Q: What does PET-MAD-S 1.6 (machine-learned potential) give for CaPbTe2 (P4/mmm)?
A: The formation enthalpy is -1.21 eV atom⁻¹.

Q: What does BLYP give for NiAgCu2 (P2/m)?
A: The formation enthalpy is 0.13 eV atom⁻¹.

Task: estimate the HSE06 result for Mg2PbSeS2 (C2/m).
Answer: formation enthalpy -1.15 eV atom⁻¹

Task: estimate the r²SCAN result for ZrTiPt (Imma).
Answer: formation enthalpy -0.85 eV atom⁻¹

Q: What does rSCAN give for Ta4ZnGeC2 (P-6m2)?
A: The formation enthalpy is -0.51 eV atom⁻¹.

Task: estimate the r²SCAN+SOC result for SrLaPd2 (P4/mmm).
Answer: formation enthalpy -0.71 eV atom⁻¹

Q: What does rev-vdW-DF2 give for Ti2PtAl5 (Cmmm)?
A: The formation enthalpy is -0.64 eV atom⁻¹.

Q: What does MACE-MPA-0 (machine-learned potential) give for Sr2MgAl3 (Cm)?
A: The formation enthalpy is -0.20 eV atom⁻¹.

Task: estimate the MACE-MPA-0 (machine-learned potential) result for Li2TlAsI6 (R-3).
Answer: formation enthalpy -0.83 eV atom⁻¹

Q: What does GGA-PBEsol give for Sn4S2SeTe (P4mm)?
A: The formation enthalpy is -0.38 eV atom⁻¹.

Q: What does r²SCAN give for Ta2NbW3C4 (Pm)?
A: The formation enthalpy is -0.38 eV atom⁻¹.

Task: estimate the SevenNet-l3i5 (machine-learned potential) result for Ta3Al (Cmcm).
Answer: formation enthalpy -0.12 eV atom⁻¹
Experiment gives Ta3Al (phase not stated) a formation enthalpy of -37.2 kJ/mol, or -0.0964 eV/atom (298 K, Knudsen effusion mass spectrometry).

Q: What does GGA-PBEsol give for HfCuAg3Zn (R3m)?
A: The formation enthalpy is 0.10 eV atom⁻¹.

Q: What does r²SCAN give for double perovskite Cs2NaLuBr6?
A: The formation enthalpy is -2.20 eV atom⁻¹.

Q: What does WC give for AgGeP (R3m) (remark: doubtful: it includes the strain energy of another functional's geometry)?
A: The formation enthalpy is 0.22 eV atom⁻¹.

Q: What does MS0 give for CaZn2GaAl (I-4m2)?
A: The formation enthalpy is -0.34 eV atom⁻¹.

Q: What does r²SCAN+D3(BJ) give for Zr3RuCd2 (P4/mmm)?
A: The formation enthalpy is -0.30 eV atom⁻¹.

Q: What does LDA give for CaPbScIn (F-43m)?
A: The formation enthalpy is -0.46 eV atom⁻¹.

Task: estimate the HSE06 result for HfPdNiAl (P6_3mc).
Answer: formation enthalpy -0.80 eV atom⁻¹

Task: estimate the r²SCAN result for TaSi3C4 (R3m).
Answer: formation enthalpy -0.15 eV atom⁻¹

Task: estimate the MACE-MPA-0 (machine-learned potential) result for WMoNiAl (F-43m).
Answer: formation enthalpy -0.01 eV atom⁻¹

Task: estimate the MS2 result for ZrPdAgSn (F-43m) (remark: doubtful: it includes the strain energy of another functional's geometry).
Answer: formation enthalpy -0.50 eV atom⁻¹

Q: What does GGA-PBEsol give for Rb2MnCl4Br2 (I4/mmm)?
A: The formation enthalpy is -1.44 eV atom⁻¹.

Task: estimate the r²SCAN+SOC result for TaVC (Cm).
Answer: formation enthalpy -0.58 eV atom⁻¹